DFT-HSE06 predicts that a Be-on-Al substitution adjacent to the H interstitial (Be_Al–Hᵢ) in AlN (charge -1, spin 1/2, about Cs symmetry, nucleus: Al with 4 N at 1.90 to 1.92 Å and 1 H at 1.94 Å, 1.94 Å from the atom with the most spin, mean of 2 alike) (remark: this charge is never the stable one) has a quadrupole coupling constant CQ(²⁷Al) of 1.40 MHz, an electric field gradient asymmetry parameter of 0.74, a Voronoi atomic spin population ρ of 0.006 electrons, a site-projected net spin of s character (PAW sphere) of -0.002 electrons, a site-projected net spin of p character (PAW sphere) of -0.002 electrons and a d-projected spin magnetization within the atom's PAW sphere of 0.008 electrons.
PBEsol on HSE06 geometries predicts that a Se-on-O substitution (Se_O) in alpha-Al₂O₃ (charge +1, spin 1/2, about C2 symmetry, nucleus: Al with 5 O at 1.76 to 2.12 Å and 1 Se at 2.33 Å, 2.33 Å from the atom with the most spin, mean of 2 alike) (remark: this charge is never the stable one) has a quadrupole coupling constant CQ(²⁷Al) of -9.18 MHz and a Voronoi atomic spin population ρ of 0.023 electrons.